Calculated properties

At the DD-PBE0 on HSE06 geometries level, the As_Si–Hᵢ complex in α-quartz silica (P3₂21) (charge +1, spin 1/2, about C1 symmetry, nucleus: H with 1 O at 0.99 Å, part of the defect, 2.73 Å from the atom with the most spin) (remark: this charge is never the stable one) shows a ¹H Fermi contact coupling of 6.05 MHz, a ¹H anisotropic hyperfine constant b (A∥ = a + 2b) of 10.1 MHz and a N↑ − N↓ in the atom's Voronoi cell of 0.013 electrons.
According to r2SCAN on HSE06 geometries, the N_O–Hᵢ complex in m-hafnium oxide (charge +1, spin 1/2, on the O site with 3 Hf at a mean 2.08 Å, about C1 symmetry, nucleus: H with 1 N at 1.03 Å and 1 Hf at 2.47 Å, part of the defect, 1.03 Å from the atom with the most spin) (remark: this charge is never the stable one) has a ¹H Fermi contact coupling of -46.5 MHz, a ¹H anisotropic hyperfine constant b (A∥ = a + 2b) of 24.3 MHz and a N↑ − N↓ in the atom's Voronoi cell of 0.036 electrons.
At the HSE level, a vacancy of Si next to interstitial H in diamond cubic Si (Fd-3m) (charge -1, spin 1, about C3v symmetry, nucleus: H with 1 Si at 1.48 Å, part of the defect, 2.72 Å from the atom with the most spin) (remark: the ground state is unsure) shows a ¹H Fermi contact coupling of -1.35 MHz, a ¹H anisotropic hyperfine constant b (A∥ = a + 2b) of 0.44 MHz, a N↑ − N↓ in the atom's Voronoi cell of 0.094 electrons, a l = 0 projected spin population in the atom's PAW sphere of -0.001 electrons and a N_p↑ − N_p↓ in the atom's PAW sphere of 0.001 electrons.
According to PBEsol on HSE06 geometries, the Vac_Si–Hᵢ complex in 4H-silicon carbide (4H polytype, charge -2, spin 1/2, on the quasi-cubic site of Si, about C1 symmetry, nucleus: H with 1 C at 1.10 Å, part of the defect, 2.56 Å from the atom with the most spin) has a ¹H Fermi contact coupling of 0.71 MHz, a ¹H anisotropic hyperfine constant b (A∥ = a + 2b) of 2.96 MHz and a N↑ − N↓ in the atom's Voronoi cell of 0.020 electrons.
According to PBEsol on HSE06 geometries, the Mg_Al–Hᵢ complex in α-alumina (R-3c) (charge -1, spin 1/2, about C3 symmetry, nucleus: H with 1 Mg at 1.90 Å, 1 Al at 1.91 Å and 6 O at 2.03 to 2.10 Å, part of the defect and with the most spin) (remark: this charge is never the stable one) has a ¹H Fermi contact coupling of 1287 MHz, a ¹H anisotropic hyperfine constant b (A∥ = a + 2b) of 7.60 MHz and a N↑ − N↓ in the atom's Voronoi cell of 0.624 electrons.